Q: What does DFT-r2SCAN give for tetragonal yttrium orthoaluminate in I4/mcm, no. 140?
A: The density is 5.42 g/cm³, the energy above competing phases is 45 meV/atom and the cohesive energy is 6.84 eV/atom.
When YAlO3 (perovskite, Pnma) is measured, the density is 5.37 g/cm³ (single crystal).

Task: estimate the r²SCAN+rVV10 result for monoclinic tantalum tetraiodide in C2/m, no. 12.
Answer: magnetic moment 0.00 μB per atom

Q: What does DFT-r2SCAN give for tetragonal strontium lanthanum gallate in I4mm, no. 107?
A: The volume is 13.3 Å³ per atom.

Task: estimate the r²SCAN+U result for orthorhombic RbNiPdF₅ in Amm2, no. 38.
Answer: volume 14.1 Å³ per atom

Q: What does r²SCAN+rVV10 give for monoclinic CsBaAuGe₄ in P2₁/m, no. 11?
A: The magnetic moment is 0.00 μB per atom.

Task: estimate the DFT-r2SCAN result for B2 GdAl.
Answer: largest atomic moment 7.28 μB, magnetisation 0.00 T, size of the spin polarisation at Fermi level 0.0 % and lead of parallel spins over the best other order -57 meV per magnetic atom

Task: estimate the DFT-r2SCAN result for tetragonal Rb₂WNF₅ in I4mm, no. 107.
Answer: magnetic moment 0.00 μB per atom

Q: What does DFT-r2SCAN give for Li3La3Tl2In in P-6?
A: The formation energy is -0.42 eV per atom.

Task: estimate the DFT-r2SCAN result for ZrGeSi in Cmcm.
Answer: computed band gap 0.00 eV

Task: estimate the DFT-r2SCAN result for Ruddlesden-Popper Sr₃Fe₂O₇.
Answer: formation energy -2.43 eV per atom

Q: What does DFT-PBEsol give for DyRh4In3 in Im-3m?
A: The energy to lift an f electron into the empty bands, in the Hubbard-I limit is 3.7 eV.

Task: estimate the an optimally tuned hybrid with spin-orbit coupling result for Cd2SnS4 in Imma.
Answer: computed band gap 1.42 eV